At the r2SCAN+rVV10 level, δ-NbN(100) grown on Heusler Co₂MnSn(100) shows a W_sep of 4.43 J m-2, a shortest interatomic distance across the interface of 2.03 Å and a Φ(NbN) − Φ(Co₂MnSn) of -0.64 eV. According to r²SCAN, PtZn on cadmium sulfide (0001) has an interface energy E_int of 0.89 J m-2. According to r2SCAN+rVV10, tin(100) on a cadmium fluoride (111) substrate (remark: this method failed a lab check: a work of adhesion's change between two substrates) has a W_sep of 0.44 J m-2, a work of adhesion W_ad (at most 2γ_metal) of 0.44 J m-2 and a θ_c of 105 degrees. At the r2SCAN with hybrid band edges level, Mg₀.₆Al₀.₄O₁.₂ on a monolayer molybdenum disulfide substrate (remark: a learned potential made the glass; this method failed its lab check) shows an electron barrier height of 2.762 eV and a hole barrier height of 1.548 eV. According to r2SCAN+rVV10 with HSE06 band edges, F-43m SiC(110) on P42/mnm NiF2(110) has a valence band step from NiF₂ to SiC of 2.34 eV and a conduction band step from NiF₂ to SiC of -1.43 eV. According to r2SCAN+rVV10, tetragonal barium tungstate (001) grown on rhombohedral RbLuO₂(0001) has a W_sep of 0.21 J m-2, a shortest interatomic distance across the interface of 3.05 Å and an interface dipole of 0.82 eV. According to dielectric-dependent PBE0, yttrium oxide on an In₂AsP substrate (remark: a learned potential made the glass; this method failed its lab check) has a computed band gap of the dielectric of 5.463 eV. At the r²SCAN level, LaNi₃ on gallium antimonide (001) shows an interface energy E_int of -0.72 J m-2. According to r2SCAN with HSE06 band edges, Hf₅Si₃ on silicon(110), with C segregated at the interface (remark: this method failed its lab check) has a Schottky barrier height for electrons of 0.82 eV and a Schottky barrier height for holes of 0.29 eV. According to r²SCAN, TaPt₃ on germanium(110) has an interface energy E_int of 0.65 J m-2. At the r2SCAN+rVV10 level, hexagonal boron nitride (0001) grown on δ-NbN(100) (remark: an idealized interface; this method failed its lab check) shows an inverse interface capacitance 1/C_i (ions frozen) of -0.1 m²/F and an additional equivalent oxide thickness (EOT) with clamped ions of 0.0 Å. At the r2SCAN+rVV10 level, silver(001) on a β-gallia-structured gallium oxide (100) substrate shows an interfacial distance of 2.54 Å.